Q: What does HSE06 give for SnGe$_2$C$_3$Si$_2$ (space group P1, no. 1) ((001) in-plane biaxial strain of +2.4%)?
A: The calculated energy gap is 0.53 eV.

Q: What does HSE06 give for ordered Mg$_{0.6}$Hg$_{0.4}$S$_{0.2}$Te$_{0.8}$ (space group R3m, no. 160)?
A: The calculated energy gap is 1.20 eV.